{"formula": "MgTaPd6", "sg": "P4/mmm", "xc": "PBEsol+SOC", "D(E) averaged from about 0.2 eV below to about 0.2 eV above EF [states/eV per atom]": 0.485}